DFT results

crystal; space group; experiment; theory; remark; result
Ag3Ge; P-6m2; -; DFT (LDA); doubtful; Fermi-surface average of vF 10.85 10⁵ m/s
InBi (indium bismuthide); P4/nmm; -; DFT-PBEsol; doubtful; Fermi-surface average of vF 6.642 10⁵ m/s
β-cobalt aluminide; -; -; DFT-PBEsol; doubtful; Fermi-surface average of vF 2.944 10⁵ m/s
HoN (holmium mononitride); Fm-3m; ordered moment 8.9 μB (rock salt, for Ho); DFT (LDA); -; "Fermi-surface average of vF 0.261 10⁵ m/s; largest local spin magnetic moment μ_spin 3.862 μB"
AlCo2Fe; P4/mmm; -; DFT-PBE; -; "Fermi-surface average of vF 5.253 10⁵ m/s; Hill shear modulus 103.8 GPa; Young's modulus (Voigt–Reuss–Hill average) 262.8 GPa; C11 278.8 GPa; C12 146.6 GPa; C13 139.8 GPa"
CrB-type calcium monosilicide; -; -; DFT-PBEsol; doubtful; Fermi-surface average of vF 3.469 10⁵ m/s
Cu3Au-type Ni3Pt; -; -; DFT-PBEsol; doubtful; Fermi-surface average of vF 2.300 10⁵ m/s
PdSe; P63/mmc; -; DFT (LDA); doubtful; Fermi-surface average of vF 4.680 10⁵ m/s
CsCl-type MnPd; -; -; LDA (VWN); "not the ground state; doubtful"; Fermi-surface average of vF 4.621 10⁵ m/s
TiSi; Cmmm; -; DFT-r2SCAN; doubtful; Fermi-surface average of vF 4.618 10⁵ m/s
AgNi; Pm-3m; -; DFT-PBEsol; -; "Fermi-surface average of vF 2.320 10⁵ m/s; largest local spin magnetic moment μ_spin 0.181 μB"
ThAg2; P6/mmm; -; DFT-PBEsol; -; Fermi-surface average of vF 4.276 10⁵ m/s